Calculated properties

Crystal	Space group	System	Method	Remark	Result
amorphous In-Ga-Zn oxide (In:Ga:Zn = 1:4:1)	-	O atom (bonded to 2 Ga and 1 Zn; 3.03 Å from the defect) at interstitial H (charge +1; as a hydroxyl; nearest metals Ga at 2.4 Å, Ga at 2.6 Å, In at 2.6 Å, Ga at 2.8 Å and Ga at 2.9 Å)	HSE06 on r2SCAN geometries	such values missed their lab check; a learned potential made the glass; includes a lasting rearrangement of the glass; the sign means little, as η is near 1	¹⁷O quadrupolar coupling constant C_Q 4.53 MHz
gas-phase reaction SbMe2(SMe) → SbMe2 + SMe	-	-	CCSD(T)//PBE0-D3(BJ)	not checked against measurements	bond-breaking enthalpy at 298 K 246.5 kJ/mol
an isolated pair of neutral He and Si atoms	-	lowest electronic state found	scalar-relativistic r2SCAN	-	HOMO eigenvalue at an interatomic distance of 1.2 Å -5.18 eV; HOMO eigenvalue at an interatomic distance of 1.3 Å -5.08 eV; HOMO eigenvalue at an interatomic distance of 1.4 Å -5.00 eV; HOMO eigenvalue at an interatomic distance of 1.5 Å -4.93 eV; HOMO eigenvalue at an interatomic distance of 1.6 Å -4.88 eV; HOMO eigenvalue at an interatomic distance of 1.8 Å -4.83 eV
W (110), bare	-	inhibitor layer of 3-hexyne (bound by hexyne → C6H9* + ½ H2), lateral cell area: 1.48 nm²	rev-vdW-DF2//r2SCAN+rVV10	r2SCAN+rVV10 missed its lab check on layers' densities and losses	mean reaction energy of the molecules added between 0 and 0.7 per nm² -3.72 eV; mean reaction energy of the molecules added between 0.7 and 1.3 per nm² -3.82 eV; mean reaction energy of the molecules added between 1.3 and 2 per nm² -3.64 eV; mean reaction energy of the molecules added between 2 and 2.7 per nm² -3.67 eV; mean reaction energy of the molecules added between 2.7 and 3.4 per nm² -2.32 eV; mean reaction energy of the molecules added between 3.4 and 4 per nm² -0.08 eV
bare Mo(110)	-	surface Mo atom (bonded to 10 Mo, and to N of the adsorbate; 0.1 Å above the adsorbate-free surface's top heavy atom) beside intact adsorbed HNMe2, coverage 0.89 per nm²	RPBE ΔSCF on r2SCAN+rVV10 geometries	its lab check passed, but had no case like this	Mo 3d5/2 XPS peak position on a Fermi-referenced binding-energy scale calibrated with one measured line 227.81 eV; Mo 3d5/2 binding energy shift relative to the substrate peak -0.09 eV
OH-terminated α-cristobalite SiO2(101) bearing 4.9 single Si–OH groups per square nanometer	-	Mo atom (in CH3Cl3Mo; bonded to C and 3 Cl, and to O of the surface) of the adsorbed product of the step O-MoCl4* + AlMe3 → O-MoMeCl3* + AlMe2Cl (earlier: MoCl5 binds at O-H and loses Cl as HCl), areal coverage of 0.61 per square nanometer	r2SCAN on r2SCAN+rVV10 geometries	the product may have lower forms	net Bader charge of the molybdenum atom in the ground state 2.09 e; q_Bader(Mo) with the core hole (hole charge included) 1.76 e; ground-state spin moment localized on Mo 0.85 μB; on-site spin magnetic moment μs of Mo (XPS final state, with core hole) 0.79 μB; adsorbate Bader electron gain in the core-hole state (overstates charge transfer) 0.36
Ir3Si	I4/mcm, tetragonal	structure optimized with r2SCAN	PBEsol + Boltzmann transport with a constant mean free path	the same calculation in r2SCAN missed its lab check; the mean Hall coefficient's sign depends on the scattering that is assumed	weak-field ordinary Hall coefficient at 295 K with the magnetic field along the a axis 0.783 ×10⁻¹⁰ m³/C; RH (ordinary, B → 0, B ∥ c, T = 295 K, negative if electron-like) 1.93 ×10⁻¹⁰ m³/C; direction-averaged initial slope dρ_H/dB of the ordinary Hall resistivity at 295 K (negative if electron-like) 1.17 ×10⁻¹⁰ m³/C
Ru(0001), with a quarter layer of O in hcp hollows (2×2)	-	C atom (in C6H6Mo; bonded to H, 2 C and Mo; one of 6 alike) of reacted Mo(C6H6)2 (split into C6H6Mo (on O and Ru) and C6H6 (with no bond to the surface)), coverage 0.99 per nm²	RPBE ΔSCF on r2SCAN+rVV10 geometries	its lab check passed, but had no case like this; other products may be lower	C 1s XPS peak position on a Fermi-referenced binding-energy scale calibrated with one measured line 284.53 eV